Simulation summary

We ran r²SCAN-D4//ωB97X-D3(BJ) on the protonolysis reaction AlH(CH3)2(g) + CH3SH(g) → Al(CH3S)(CH3)2(g) + H2(g) (remark: the same calculation in ωB97M-V missed its lab check on activation energies) and found that its activation enthalpy at 298 K relative to the separated reactants on the singlet surface is -34.3 kJ mol⁻¹.
We ran r²SCAN-D4//ωB97X-D3(BJ) on the protonolysis reaction WOCl3I(g) + HI(g) → WOCl2I2(g) + HCl(g) (remark: the same calculation in ωB97M-V missed its lab check on activation energies) and found that its activation enthalpy at 298 K relative to the separated reactants on the singlet surface is 41.3 kJ mol⁻¹.
When the gas-phase protolysis SnH(CH3)3 + H2 → SnH2(CH3)2 + CH4 is calculated with ωB97M-V//ωB97X-D3(BJ) (remark: this method missed its lab check on activation energies), the activation enthalpy at 298 K relative to the separated reactants on the singlet surface is 271.9 kJ mol⁻¹.
We ran PBE0-D3(BJ)//ωB97X-D3(BJ) on the gas-phase oxidative addition Ir(hfac)(CO)2 + SiH2Cl2 → Ir(SiH2Cl)(hfac)Cl(CO)2 (hfac: hexafluoroacetylacetonate) (remark: the same calculation in ωB97M-V missed its lab check on activation energies) and found that its activation enthalpy at 298 K relative to the separated reactants on the singlet surface is 81.5 kJ mol⁻¹.
When the protonolysis reaction Nb(CH3O)Cl4(g) + CH3OH(g) → Nb(CH3O)2Cl3(g) + HCl(g) is calculated with CCSD(T)//ωB97X-D3(BJ) (remark: the same calculation in ωB97M-V missed its lab check on activation energies; its basis overbinds saddles with such heavy atoms, so the barrier is probably too low), the activation enthalpy at 298 K relative to the separated reactants on the singlet surface is -11.2 kJ mol⁻¹.
We ran r²SCAN-D4//ωB97X-D3(BJ) on the protonolysis reaction WO(OH)3F(g) + H2O(g) → WO(OH)4(g) + HF(g) (remark: the same calculation in ωB97M-V missed its lab check on activation energies; the saddle lies below the separated products) and found that its activation enthalpy at 298 K relative to the separated reactants on the singlet surface is 0.8 kJ mol⁻¹.
We ran PW6B95-D3(BJ)//ωB97X-D3(BJ) on the gas-phase reaction Hf(N(CH3)2)3Cp + HOSiH2OSiH2OH → Hf(OSiH2OSiH2OH)(N(CH3)2)2Cp + HN(CH3)2 (path: direct proton transfer from the second OH; second reactant: a molecular model of a pair of neighbouring silanols; surface modeled: silica) (remark: not checked against measurements) and found that its activation enthalpy at 298 K relative to the separated reactants on the singlet surface is -52.4 kJ mol⁻¹.
When the gas-phase addition W((CH3)3CN)2(N(CH3)2)2 + H2 → WH((CH3)3CNH)((CH3)3CN)(N(CH3)2)2 is calculated with PBE0-D3(BJ)//ωB97X-D3(BJ) (remark: not checked against measurements), the activation enthalpy at 298 K relative to the separated reactants on the singlet surface is 135.1 kJ mol⁻¹.
When the protonolysis reaction MoF5I(g) + HI(g) → MoF4I2(g) + HF(g) is calculated with ωB97M-V//ωB97X-D3(BJ) (remark: this method missed its lab check on activation energies), the activation enthalpy at 298 K relative to the separated reactants on the singlet surface is 81.7 kJ mol⁻¹.
We ran PBE0-D3(BJ)//ωB97X-D3(BJ) on the gas-phase protolysis ScCp2Cl + HCOOH → Sc(HCOO)Cp2 + HCl (remark: the same calculation in ωB97M-V missed its lab check on activation energies; the saddle lies below the separated products) and found that its activation enthalpy at 298 K relative to the separated reactants on the singlet surface is -26.3 kJ mol⁻¹.
We ran PW6B95-D3(BJ)//ωB97X-D3(BJ) on the gas-phase silylation GeH4 + SiHCl3 → GeH3SiCl3 + H2 (remark: not checked against measurements) and found that its activation enthalpy at 298 K relative to the separated reactants on the singlet surface is 264.0 kJ mol⁻¹.
We ran PBE0-D3(BJ)//ωB97X-D3(BJ) on the bimolecular gas-phase exchange SiBr4 + SiH(CH3)3 → SiHBr3 + SiBr(CH3)3 (remark: not checked against measurements) and found that its activation enthalpy at 298 K relative to the separated reactants on the singlet surface is 144.1 kJ mol⁻¹.
When the protonolysis reaction W(CH3)6(g) + N2H4(g) → W(NH2NH)(CH3)5(g) + CH4(g) is calculated with PW6B95-D3(BJ)//ωB97X-D3(BJ) (remark: the same calculation in ωB97M-V missed its lab check on activation energies), the activation enthalpy at 298 K relative to the separated reactants on the singlet surface is 51.3 kJ mol⁻¹.
We ran r²SCAN-D4//ωB97X-D3(BJ) (ωB97X-V for some structures) on the protonolysis reaction ReCl5(g) + HI(g) → ReCl4I(g) + HCl(g) (remark: the same calculation in ωB97M-V missed its lab check on activation energies; strong spin-orbit coupling is left out) and found that its enthalpic barrier at 298 K from infinitely separated reactants along the triplet reaction path is 0.6 kJ mol⁻¹.
When the gas-phase ligand exchange Ti(N(CH3)2)3Cp + Al(CH3)3 → Ti(N(CH3)2)2(CH3)Cp + Al(N(CH3)2)(CH3)2 is calculated with r²SCAN-D4//ωB97X-D3(BJ) (remark: not checked against measurements; the saddle lies below the separated products), the activation enthalpy at 298 K relative to the separated reactants on the singlet surface is -4.6 kJ mol⁻¹.
When the gas-phase silylation GeCl4 + Si2Cl6 → GeCl3SiCl3 + SiCl4 is calculated with PBE0-D3(BJ)//ωB97X-D3(BJ) (remark: not checked against measurements), the activation enthalpy at 298 K relative to the separated reactants on the singlet surface is 290.2 kJ mol⁻¹.
When the protolysis of CpIn by CH3SH in the gas phase, giving In(CH3S) and cyclopentadiene is calculated with PBE0-D3(BJ)//ωB97X-D3(BJ) (remark: the same calculation in ωB97M-V missed its lab check on activation energies; the saddle lies below the separated products), the activation enthalpy at 298 K relative to the separated reactants on the singlet surface is 37.3 kJ mol⁻¹.
We ran PW6B95-D3(BJ)//ωB97X-D3(BJ) (ωB97X-V for some structures) on the gas-phase abstraction reaction Ru(C4H6)(PhEt) + O → Ru(cyclo[C(CHCH3)CHCHCHCHCH])(CH2CHCHCH2) + OH (PhEt: ethylbenzene) (remark: the same calculation in ωB97M-V missed its lab check on activation energies; the saddle lies below the separated products) and found that its enthalpic barrier at 298 K from infinitely separated reactants along the triplet reaction path is -126.9 kJ mol⁻¹.
We ran PBE0-D3(BJ)//ωB97X-D3(BJ) on the gas-phase silylation Hf(N(CH3)2)3Cp + SiH4 → Hf(N(CH3)2)2(SiH3)Cp + HN(CH3)2 (remark: not checked against measurements) and found that its activation enthalpy at 298 K relative to the separated reactants on the singlet surface is 99.1 kJ mol⁻¹.
When the protonolysis reaction SiHCl3(g) + HBr(g) → SiHBrCl2(g) + HCl(g) is calculated with ωB97M-V//ωB97X-D3(BJ) (remark: this method missed its lab check on activation energies), the activation enthalpy at 298 K relative to the separated reactants on the singlet surface is 155.7 kJ mol⁻¹.
We ran PBE0-D3(BJ)//ωB97X-D3(BJ) on the protonolysis reaction RhClI2(g) + HI(g) → RhI3(g) + HCl(g) (remark: the same calculation in ωB97M-V missed its lab check on activation energies; a ground state's spin is unsure) and found that its activation enthalpy at 298 K relative to the separated reactants on the singlet surface is -48.0 kJ mol⁻¹.
We ran PW6B95-D3(BJ)//ωB97X-D3(BJ) on the gas-phase abstraction SiH2I2 + CF3 → SiHI2 + CHF3 (remark: the same calculation in ωB97M-V missed its lab check on activation energies) and found that its activation enthalpy ΔH‡ at 298 K for the doublet pathway from isolated reactants is 5.5 kJ mol⁻¹.
When the gas-phase reaction Ru(C2H5)Cp(CO)2 + Si(CH3)(OSiH3)3 → Ru(C2H5)(CH3)(CO)2 + Si(OSiH3)3(cyclo[CHCHCHCHCH]) (second reactant: a molecular model of a methyl; surface modeled: a low-k organosilicate) is calculated with PW6B95-D3(BJ)//ωB97X-D3(BJ) (remark: not checked against measurements; another of the model's groups binds in the highest saddle, which may lie too low; part of the path wasn't followed, so the barrier may be higher), the activation enthalpy at 298 K relative to the separated reactants on the singlet surface is 252.5 kJ mol⁻¹.
We ran PW6B95-D3(BJ)//ωB97X-D3(BJ) on the gas-phase protolysis Ga(CH3)2I + HI → Ga(CH3)I2 + CH4 (remark: the same calculation in ωB97M-V missed its lab check on activation energies) and found that its activation enthalpy at 298 K relative to the separated reactants on the singlet surface is 33.0 kJ mol⁻¹.
We ran r²SCAN-D4//ωB97X-D3(BJ) on the protonolysis reaction AlCl3(g) + PH3(g) → Al(PH2)Cl2(g) + HCl(g) (remark: the same calculation in ωB97M-V missed its lab check on activation energies; the saddle lies below the separated products) and found that its activation enthalpy at 298 K relative to the separated reactants on the singlet surface is 70.3 kJ mol⁻¹.
We ran PBE0-D3(BJ)//ωB97X-D3(BJ) on the protonolysis reaction Sn(CH3)4(g) + CH3OH(g) → Sn(CH3O)(CH3)3(g) + CH4(g) (remark: the same calculation in ωB97M-V missed its lab check on activation energies) and found that its activation enthalpy at 298 K relative to the separated reactants on the singlet surface is 123.6 kJ mol⁻¹.
We ran ωB97M-V//ωB97X-D3(BJ) on the gas-phase oxidative addition Ir(EtCp)(CO) + CH3OH → IrH(CH3O)(EtCp)(CO) (remark: this method missed its lab check on activation energies; strong spin-orbit coupling is left out) and found that its activation enthalpy at 298 K relative to the separated reactants on the singlet surface is -39.5 kJ mol⁻¹.
When the bimolecular gas-phase abstraction step NH2 + Ti(CH3)Cl3 → NH3 + Ti(CH2)Cl3 is calculated with ωB97M-V//ωB97X-D3(BJ) (remark: this method missed its lab check on activation energies), the activation enthalpy ΔH‡ at 298 K for the doublet pathway from isolated reactants is 28.8 kJ mol⁻¹.
When SnCl2(g) + CH3C(O)OH(g) → Sn(CH3C(O)O)Cl(g) + HCl(g) is calculated with ωB97M-V//ωB97X-D3(BJ) (remark: this method missed its lab check on activation energies), the activation enthalpy at 298 K relative to the separated reactants on the singlet surface is -2.9 kJ mol⁻¹.
We ran ωB97M-V//ωB97X-D3(BJ) on the gas-phase ligand exchange Co(acac)2 + Si2H6 → CoH(acac) + CH3C(O)CHC(CH3)OSiH2SiH3 (acac: acetylacetonate) (remark: not checked against measurements; the saddle lies below the separated products) and found that its ΔH‡ for the quartet channel at T = 298 K referenced to the isolated reactants is 73.9 kJ mol⁻¹.
We ran ωB97M-V//ωB97X-D3(BJ) on the gas-phase oxidative addition Ir[MeNC(Me)NMe](CO)2 + Si2H6 → Ir[MeNC(Me)NMe](SiH3)2(CO)2 (Me-amd: N,N'-dimethylacetamidinate) (remark: this method missed its lab check on activation energies) and found that its activation enthalpy at 298 K relative to the separated reactants on the singlet surface is 37.5 kJ mol⁻¹.
When the gas-phase protolysis RuF5 + HCOOH → Ru(HCOO)F4 + HF is calculated with CCSD(T)//ωB97X-D3(BJ) (remark: the same calculation in ωB97M-V missed its lab check on activation energies; its basis overbinds saddles with such heavy atoms, so the barrier is probably too low), the ΔH‡ for the quartet channel at T = 298 K referenced to the isolated reactants is -65.1 kJ mol⁻¹.